First-principles data

- Al4Pb (I4/m, No. 87): PBEsol formation energy from the elements 0.2 eV atom⁻¹
- Co2Ag3 (R-3m, No. 166): HSE06 (remark: doubtful: it relaxed to a cell whose proportions differ from the given one's by over 8%) formation energy from the elements 0.1 eV atom⁻¹
- TiRu3C (Pm-3m, No. 221): HSE06 formation energy from the elements -0.4 eV atom⁻¹
- NaSrAlH6 (F-43m, No. 216): rSCAN formation energy from the elements -0.4 eV atom⁻¹
- Cu6InGa (P-6m2): r2SCAN+SOC formation energy from the elements 0.0 eV atom⁻¹
- WMoRhPt (Pmmm, No. 47): r2SCAN formation energy from the elements -0.2 eV atom⁻¹
- Y3ZrSn2 (P-4m2, No. 115): r2SCAN formation energy from the elements -0.7 eV atom⁻¹
- Mg2Ir3Zn3 (Amm2, No. 38): HSE06 (remark: doubtful: it includes the strain energy of another functional's geometry) formation energy from the elements -0.3 eV atom⁻¹
- LuScZnIn (I4/mmm, No. 139): r2SCAN+D3(BJ)-ATM formation energy from the elements -0.5 eV atom⁻¹
- Ti4C3 (I4/mmm, No. 139): HSE06 (remark: doubtful: it includes the strain energy of another functional's geometry) formation energy from the elements -0.9 eV atom⁻¹
- Y3CuSnS7 (P63): mBEEF (remark: doubtful: it includes the strain energy of another functional's geometry) formation energy from the elements -1.6 eV atom⁻¹
- BaAgGa3 (I-4m2, No. 119): AM05 formation energy from the elements -0.4 eV atom⁻¹
- AuCu2Zn (I-4m2, No. 119): SG4 formation energy from the elements -0.1 eV atom⁻¹
- Mn2SnSe4 (Cmmm, No. 65): MACE-MPA-0 (machine-learned potential) formation energy from the elements -0.4 eV atom⁻¹
- Ba3La (Cmmm, No. 65): r2SCAN+SOC formation energy from the elements 0.1 eV atom⁻¹
- indium trichloride (C2/m, No. 12): SevenNet-l3i5+D3(BJ) (machine-learned potential) formation energy from the elements -1.3 eV atom⁻¹ [experiment: formation enthalpy = -128.4 kcal/mol (298 K)]
- TiTaNi2Al4 (Pmm2, No. 25): LDA (remark: doubtful: it includes the strain energy of another functional's geometry) formation energy from the elements -0.3 eV atom⁻¹
- MoWTe4 (P-3m1, No. 164), 2/2 SL: r2SCAN+rVV10 formation energy from the elements -0.2 eV atom⁻¹
- Ta2PdSi2 (Immm, No. 71): RPA@r2SCAN formation energy from the elements -0.5 eV atom⁻¹
- Sr3Ga2SnGe (Imm2, No. 44): BLYP formation energy from the elements -0.7 eV atom⁻¹
- Al6N2P2SbAs (P1): r2SCAN formation energy from the elements -0.7 eV atom⁻¹
- SrZnC2O6 (R-3): HSE06 formation energy from the elements -1.9 eV atom⁻¹
- Ti2Pd2GeSi (R3m, No. 160): PBEsol formation energy from the elements -0.7 eV atom⁻¹
- LiRhGa2 (Fm-3m, No. 225): SG4 formation energy from the elements -0.6 eV atom⁻¹
- dipotassium pentafluoroaluminate (P4/mmm, No. 123): SG4 formation energy from the elements -3.2 eV atom⁻¹
- YScIn2N4 (P2/m, No. 10): mBEEF formation energy from the elements -0.9 eV atom⁻¹
- La2CuSi (Pmmm, No. 47): r2SCAN formation energy from the elements -0.4 eV atom⁻¹
- Ga2Al2N3P (Cmm2): LDA formation energy from the elements -0.8 eV atom⁻¹
- Mg3Y2La (P4/mmm, No. 123): optB88-vdW (remark: doubtful: it includes the strain energy of another functional's geometry) formation energy from the elements -0.1 eV atom⁻¹
- TiAuB (P-3m1, No. 164): mBEEF formation energy from the elements -0.7 eV atom⁻¹
- Pd6Te3Se (R3): PET-OMat-S (machine-learned potential) formation energy from the elements -0.4 eV atom⁻¹
- SbAlO2S (P4mm): r2SCAN formation energy from the elements -1.7 eV atom⁻¹